Within r²SCAN, AlZn2AgS4 in No. 121 is found to have an orientationally averaged effective hole mass (harmonic average) of 0.708 m_e. Within GGA-PBEsol, cubic perovskite CsHgF3 in Pm-3m (-1.2% biaxial strain in the (111) plane) (remark: doubtful) is found to have an orientationally averaged effective hole mass (harmonic average) of 0.844 m_e. IrSF in P3m1 was studied in PBEsol+D3(BJ)-ATM+SOC, where its orientationally averaged effective hole mass (harmonic average) equals 0.919 m_e, its G_Hill equals 36.31 GPa, its modulus of elasticity (Hill average) equals 91.50 GPa, its C11 equals 209.0 GPa and its C12 equals 66.10 GPa. BeCd3Se2Te2 in C2 was studied in TM, where its orientationally averaged effective hole mass (harmonic average) equals 0.261 m_e and its mixing enthalpy with respect to I-42d Be2SeTe and I-42d Cd2SeTe equals 13.93 meV per atom. Al2CO in No. 122 was studied in DFT-LDA, where its orientationally averaged effective hole mass (harmonic average) equals 1.287 m_e. VBrCl in No. 156 was studied in DFT-LDA (remark: not the ground state; doubtful), where its orientationally averaged effective hole mass (harmonic average) equals 2.773 m_e. Within r²SCAN+D3(BJ), Pt2HfS6 in No. 148 is found to have an orientationally averaged effective hole mass (harmonic average) of 1.136 m_e. CdCa2IBr5 in No. 8 was studied in HLE17, where its orientationally averaged effective hole mass (harmonic average) equals 1.055 m_e. Within AK13, LiSb3O4F2 in No. 38 is found to have an orientationally averaged effective hole mass (harmonic average) of 2.349 m_e. HgMgSi2As4 in No. 82 was studied in r²SCAN, where its orientationally averaged effective hole mass (harmonic average) equals 0.230 m_e. Within rMS-RPBEl, Mg3CdO4 in Imm2 is found to have an orientationally averaged effective hole mass (harmonic average) of 2.033 m_e. Within r²SCAN, CsY2RbS4 in No. 187 is found to have an orientationally averaged effective hole mass (harmonic average) of 0.820 m_e.